Crystal  Method  Base-10 logarithm of the hole concentration per cm³  Acceptor binding energy [eV]  Thermodynamic supersaturation [eV]
10^20 cm⁻³ Al-doped 4H-SiC from growth at 2000 °C and anion share 1  VASP (PBEsol)  19.40  0.160  -0.514